DFT results

- In2CO in R3m, N substituting for O, 1 in 7: PBE+D4 DOS within ~0.4 eV of E_F 0.181 states/eV per atom
- cubic Co in #225, (110)-oriented surface, 6.2 Å film: DFT-PBE DOS within ~0.2 eV of E_F 1.233 states/eV per atom, DOS spin polarization near E_F -75.53 %, largest single-site spin moment (m_max) 1.839 μB